First-principles data

| Crystal | System | Theory | Remark | Result |
|---|---|---|---|---|
| amorphous In-Zn oxide (In:Zn = 2:1) | Zn atom (bonded to 3 O and 1 H; to 4 O without the defect; 1.67 Å from the defect) at an O vacancy holding one H (charge -1; as H on metal; the missing O was bonded to 2 In and 2 Zn; nearest metals Zn at 2.1 Å, Zn at 2.2 Å, In at 2.5 Å, In at 2.5 Å and In at 3.2 Å) | HSE06 on r2SCAN geometries | such values missed their lab check; a learned potential made the glass; the structure isn't a minimum in HSE06; it may ionize in a larger cell; metals trap two of the electrons, and in HSE06 such forms are almost never as stable as charge +1; includes a lasting rearrangement of the glass | ⁶⁷Zn quadrupole coupling C_Q (eQV_zz/h) -16.3 MHz |
| amorphous Ga-Zn oxide (Ga:Zn = 2:1) | Zn atom (bonded to 4 O; 3.54 Å from the defect) at interstitial H (charge +1; as a hydroxyl; nearest metals Ga at 2.5 Å, Zn at 2.6 Å, Ga at 3.2 Å, Zn at 3.3 Å and Ga at 3.3 Å) | LAK on r2SCAN geometries | such values missed their lab check; a learned potential made the glass; includes a lasting rearrangement of the glass | ⁶⁷Zn quadrupole coupling C_Q (eQV_zz/h) 47.0 MHz |
| non-crystalline In–Ga–Zn oxide with [In]:[Ga]:[Zn] = 1:2:1 | Zn atom (neighbours O at 1.91, 1.94, 2.05 and 2.32 Å; nearest metal Ga at 3.00 Å; 2.55 Å from the defect) at an O vacancy (charge +2; the missing O was bonded to 1 In, 1 Ga and 1 Zn; nearest metals Zn at 2.5 Å, In at 2.8 Å, Ga at 2.9 Å, Ga at 3.2 Å and Zn at 3.3 Å) | r2SCAN | such values missed their lab check; a learned potential made the glass | ⁶⁷Zn quadrupole coupling C_Q (eQV_zz/h) 36.5 MHz; EFG asymmetry parameter η 0.77 |
| non-crystalline In–Ga–Zn oxide with [In]:[Ga]:[Zn] = 2:3:1 | Zn atom (bonded to 3 O and 1 H; to 4 O without the defect; 1.72 Å from the defect) at an O vacancy with one H 2.0 Å away (charge -1; as H on metal; the missing O was bonded to 1 In and 2 Ga; the metals nearest to the vacant site are In at 1.5 Å, Ga at 2.0 Å, Ga at 2.6 Å, Zn at 3.3 Å and Ga at 3.4 Å) | LAK on r2SCAN geometries | such values missed their lab check; a learned potential made the glass; it may ionize in a larger cell; metals trap two of the electrons, and in HSE06 such forms are almost never as stable as charge +1 | ⁶⁷Zn quadrupole coupling C_Q (eQV_zz/h) 19.5 MHz |
| a-Ga-Zn-O (cation ratio Ga:Zn = 1:2) | Zn atom (bonded to 4 O; 3.70 Å from the defect) at an O vacancy holding one H (charge -1; as H on metal; the missing O was bonded to 1 Ga and 2 Zn; nearest metals Zn at 1.5 Å, Ga at 1.6 Å, Zn at 1.9 Å, Ga at 3.2 Å and Zn at 3.2 Å) | HSE06 on r2SCAN geometries | such values missed their lab check; a learned potential made the glass; metals trap two of the electrons, and in HSE06 such forms are almost never as stable as charge +1 | ⁶⁷Zn quadrupole coupling C_Q (eQV_zz/h) 19.3 MHz |
| a-In-Zn-O (cation ratio In:Zn = 1:3) | Zn atom (bonded to 4 O at 1.93 to 2.08 Å), quenched structure 5, no defects | LAK on r2SCAN geometries | such values missed their lab check; a learned potential made the glass | ⁶⁷Zn quadrupole coupling C_Q (eQV_zz/h) 33.6 MHz |
| non-crystalline In–Ga–Zn oxide with [In]:[Ga]:[Zn] = 2:1:3 | Zn atom (bonded to 4 O; to 5 O without the defect; 2.04 Å from the defect) at an O vacancy (charge 0; the missing O was bonded to 1 In and 3 Zn; nearest metals In at 1.4 Å, Zn at 1.9 Å, Zn at 2.0 Å, Zn at 2.2 Å and Zn at 3.2 Å) | HSE06 on r2SCAN geometries | such values missed their lab check; a learned potential made the glass | ⁶⁷Zn quadrupole coupling C_Q (eQV_zz/h) 22.3 MHz |
| a-Ga-Zn-O (cation ratio Ga:Zn = 1:1) | Zn atom (bonded to 4 O; 4.00 Å from the defect) at an O vacancy (charge 0; the missing O was bonded to 2 Ga and 1 Zn; nearest metals Ga at 1.4 Å, Zn at 1.9 Å, Ga at 2.0 Å, Ga at 3.3 Å and Ga at 3.4 Å) | LAK on r2SCAN geometries | such values missed their lab check; a learned potential made the glass | ⁶⁷Zn quadrupole coupling C_Q (eQV_zz/h) -14.1 MHz |
| non-crystalline In–Ga–Zn oxide with [In]:[Ga]:[Zn] = 5:1:3 | Zn atom (bonded to 4 O at 1.91 to 2.15 Å), quenched structure 5, no defects | LAK on r2SCAN geometries | such values missed their lab check; a learned potential made the glass | ⁶⁷Zn quadrupole coupling C_Q (eQV_zz/h) -33.5 MHz |
| non-crystalline In–Ga–Zn oxide with [In]:[Ga]:[Zn] = 1:3:2 | Zn atom (bonded to 4 O; 2.91 Å from the defect) at an O vacancy with one H 3.6 Å away (charge -1; as H on metal; the missing O was bonded to 1 Ga and 3 Zn; the metals nearest to the vacant site are Zn at 1.2 Å, Ga at 1.6 Å, Zn at 2.4 Å, Ga at 3.0 Å and Ga at 3.5 Å) | r2SCAN | such values missed their lab check; a learned potential made the glass; metals trap two of the electrons, and in HSE06 such forms are almost never as stable as charge +1 | ⁶⁷Zn quadrupole coupling C_Q (eQV_zz/h) 48.2 MHz; EFG asymmetry parameter η 0.67 |
| non-crystalline In–Ga–Zn oxide with [In]:[Ga]:[Zn] = 1:4:1 | Zn atom (bonded to 4 O; 2.60 Å from the defect) at an O vacancy holding two H (charge +2; as one H on metal and a hydroxyl; the missing O was bonded to 1 In, 1 Ga and 2 Zn; nearest metals Zn at 1.9 Å, Zn at 2.0 Å, Ga at 2.2 Å, In at 2.4 Å and Ga at 3.5 Å) | HSE06 on r2SCAN geometries | such values missed their lab check; a learned potential made the glass; the structure isn't a minimum in HSE06 | ⁶⁷Zn quadrupole coupling C_Q (eQV_zz/h) 38.0 MHz |
| a-Ga-Zn-O (cation ratio Ga:Zn = 5:1) | Zn atom (bonded to 4 O; 3.81 Å from the defect) at an O vacancy with one H 2.2 Å away (charge -1; as H on metal; the missing O was bonded to 2 Ga and 1 Zn; the metals nearest to the vacant site are Ga at 1.6 Å, Ga at 1.7 Å, Zn at 2.4 Å, Ga at 3.0 Å and Ga at 3.1 Å) | LAK on r2SCAN geometries | such values missed their lab check; a learned potential made the glass; metals trap two of the electrons | ⁶⁷Zn quadrupole coupling C_Q (eQV_zz/h) 33.4 MHz |